wurtzite Al0.75Sc0.25N containing 16.7 at.% gallium relative to total cations, fully relaxed, single Al28Sc12Ga8N48 SQS, single domain; HSE06 hybrid DFT (remark: not checked against measurements); C11: 327 GPa; C12: 146 GPa; C13: 126 GPa; C33: 259 GPa; C44: 102 GPa
AlN in the wurtzite structure, single-domain (0001) epitaxial film, +3% in-plane biaxial strain; r2SCAN+rVV10 (remark: not checked against measurements); C11: 352 GPa; C12: 97 GPa; C13: 105 GPa; C33: 293 GPa; C44: 132 GPa
wurtzite-type Al0.75Sc0.25N doped with hafnium on 8.33% of the cation sites and carbon on 8.33% of the anion sites, fully relaxed, single Al32Sc12Hf4C4N44 SQS, single domain; GGA-PBEsol (remark: not checked against measurements); C11: 293 GPa; C12: 155 GPa; C13: 130 GPa; C33: 202 GPa; C44: 102 GPa
Ca-Zr co-doped wurtzite AlN with 16.7% Ca and 16.7% Zr on the cation sites, (0001) film, -3% biaxial strain, one Al32Ca8Zr8N48 SQS, single-domain; r2SCAN meta-GGA (remark: not checked against measurements); C11: 281 GPa; C12: 140 GPa; C13: 122 GPa; C33: 283 GPa; C44: 60 GPa
polar orthorhombic HfO2 (space group 29) with cation-site Sr at 3.12% and compensating O vacancies on 1.56% of the O sublattice, single-domain (001) epitaxial film at -3% in-plane biaxial strain, single Hf31SrO63 SQS, 1 ∥ long axis, 3 ∥ polarization defined relative to the fluorite phase; r2SCAN meta-GGA (remark: not checked against measurements); C11: 469 GPa; C22: 392 GPa; C33: 430 GPa; C23: 155 GPa; C13: 147 GPa; C12: 209 GPa
Mg-Zr co-doped wurtzite GaN with 4.17% Mg and 4.17% Zr on the cation sites, fully relaxed, single Ga44Mg2Zr2N48 SQS, single domain; r2SCAN+rVV10 (remark: not checked against measurements); C11: 341 GPa; C12: 136 GPa; C13: 104 GPa; C33: 362 GPa; C44: 90 GPa
wurtzite GaN with Gd on 50% of the cation sites, stress-free, one quasi-random Ga24Gd24N48 cell, single domain; r2SCAN+rVV10 (remark: not checked against measurements); C11: 163 GPa; C12: 112 GPa; C13: 114 GPa; C33: 171 GPa; C44: 55 GPa
wurtzite AlN with La on 8.33% of the cation sites, with the dopants filling adjacent basal planes in turn, stress-free, Al44La4N48 cell, single domain; r2SCAN+rVV10 (remark: not checked against measurements); C11: 339 GPa; C12: 130 GPa; C13: 108 GPa; C33: 325 GPa; C44: 85 GPa
GaN (wurtzite), Sc content 50% of all cation sites, Sc in alternate (0001) layers only, no applied stress or strain, Ga24Sc24N48 cell, mono-domain; DFT-LDA (remark: not checked against measurements); C11: 274 GPa; C12: 130 GPa; C13: 129 GPa; C33: 200 GPa; C44: 56 GPa
wurtzite-type GaN doped with zinc on 2.08% of the cation sites and oxygen on 2.08% of the anion sites, fully relaxed, single Ga47ZnN47O SQS, single domain; r2SCAN+rVV10 (remark: not checked against measurements); C11: 359 GPa; C12: 136 GPa; C13: 99 GPa; C33: 398 GPa; C44: 95 GPa
wurtzite GaN containing 33.3 at.% scandium relative to total cations, (0001) film, -2% biaxial strain, one Ga32Sc16N48 SQS, single-domain; DFT-LDA (remark: not checked against measurements); C11: 304 GPa; C12: 162 GPa; C13: 138 GPa; C33: 285 GPa; C44: 64 GPa
Ge-doped polar orthorhombic Hf0.5Zr0.5O2 (Pca2₁) with Ge on 6.25% of cation sites, cell and ions relaxed to zero stress, single Hf15Zr15Ge2O64 SQS cell, single-domain state, 1 along the long axis, 3 along P measured from the fluorite phase; GGA-PBEsol (remark: not checked against measurements); C11: 308 GPa; C22: 371 GPa; C33: 375 GPa; C23: 130 GPa; C13: 97 GPa; C12: 121 GPa
Ga-Y co-doped wurtzite AlN with 8.33% Ga and 8.33% Y on the cation sites, fully relaxed, single Al40Ga4Y4N48 SQS, single domain; GGA-PBEsol (remark: not checked against measurements); C11: 329 GPa; C12: 135 GPa; C13: 112 GPa; C33: 309 GPa; C44: 94 GPa
polar orthorhombic (Pca21) Hf0.25Zr0.75O2 with uncompensated vacancies on 1.56% of the O sites, stress-free, one quasi-random Zr24Hf8O63 cell, single domain, axis 1 the long one and 3 along the polarization as counted from fluorite; r2SCAN meta-GGA (remark: not checked against measurements); C11: 363 GPa; C22: 387 GPa; C33: 371 GPa; C23: 124 GPa; C13: 105 GPa; C12: 141 GPa
wurtzite AlN with Zn on 8.33% of the cation sites and Si on 8.33% of the cation sites, (0001) film at -1% biaxial strain, one quasi-random Al40Zn4Si4N48 cell, single domain; r2SCAN meta-GGA (remark: not checked against measurements); C11: 414 GPa; C12: 151 GPa; C13: 107 GPa; C33: 407 GPa; C44: 113 GPa
wurtzite GaN containing 33.3 at.% yttrium relative to total cations, (0001) film, +2% biaxial strain, one Ga32Y16N48 SQS, single-domain; DFT-LDA (remark: not checked against measurements); C11: 227 GPa; C12: 121 GPa; C13: 112 GPa; C33: 201 GPa; C44: 72 GPa
Zn-Si co-doped wurtzite AlN with 16.7% Zn and 16.7% Si on the cation sites, (0001) film, -3% biaxial strain, one Al32Zn8Si8N48 SQS, single-domain; GGA-PBEsol (remark: not checked against measurements); C11: 411 GPa; C12: 175 GPa; C13: 115 GPa; C33: 440 GPa; C44: 90 GPa
polar orthorhombic ZrO2 (space group 29) with cation-site Pb at 9.38% and compensating O vacancies on 4.69% of the O sublattice, cell and ions relaxed to zero stress, single Zr29Pb3O61 SQS cell, single-domain state, 1 along the long axis, 3 along P measured from the fluorite phase; GGA-PBEsol (remark: not checked against measurements); C11: 286 GPa; C22: 269 GPa; C33: 287 GPa; C23: 85 GPa; C13: 85 GPa; C12: 103 GPa
La–Al co-doped polar o-phase HfO2 (Pca2_1) with La on 3.12% and Al on 3.12% of cation sites, compensated by vacancies on 1.56% of O sites, cell and ions relaxed to zero stress, single Hf30LaAlO63 SQS cell, single-domain state, 1 along the long axis, 3 along P measured from the fluorite phase; r2SCAN+rVV10 (remark: not checked against measurements); C11: 377 GPa; C22: 368 GPa; C33: 362 GPa; C23: 114 GPa; C13: 104 GPa; C12: 141 GPa
wurtzite-type Al0.67Sc0.33N doped with beryllium on 8.33% of the cation sites and oxygen on 8.33% of the anion sites, fully relaxed, single Al28Sc16Be4N44O4 SQS, single domain; GGA-PBEsol (remark: not checked against measurements); C11: 256 GPa; C12: 125 GPa; C13: 107 GPa; C33: 164 GPa; C44: 90 GPa
polar orthorhombic (space group No. 29) HfO2 with Sc on 6.25% of cation sites, compensating V_O on 1.56% and uncompensated V_O on 3.12% of O sites, cell and ions relaxed to zero stress, single Hf30Sc2O61 SQS cell, single-domain state, 1 along the long axis, 3 along P measured from the fluorite phase; r2SCAN+rVV10 (remark: not checked against measurements); C11: 381 GPa; C22: 388 GPa; C33: 382 GPa; C23: 130 GPa; C13: 117 GPa; C12: 152 GPa
Hf0.5Zr0.5O2:(Mg,W) in the polar Pca2₁ phase, on 3.12% and 3.12% of cation sites respectively, cell and ions relaxed to zero stress, single Hf15Zr15MgWO64 SQS cell, single-domain state, 1 along the long axis, 3 along P measured from the fluorite phase; r2SCAN+rVV10 (remark: not checked against measurements); C11: 362 GPa; C22: 390 GPa; C33: 380 GPa; C23: 125 GPa; C13: 103 GPa; C12: 139 GPa
wurtzite AlN containing 50 at.% scandium relative to total cations, (0001) film, -1% biaxial strain, one Al24Sc24N48 SQS, single-domain; r2SCAN+rVV10 (remark: not checked against measurements); C11: 289 GPa; C12: 165 GPa; C13: 142 GPa; C33: 140 GPa; C44: 107 GPa
wurtzite AlN containing 16.7 at.% lanthanum relative to total cations, (0001) film, +1% biaxial strain, one Al40La8N48 SQS, single-domain; r2SCAN meta-GGA (remark: not checked against measurements); C11: 275 GPa; C12: 118 GPa; C13: 100 GPa; C33: 293 GPa; C44: 83 GPa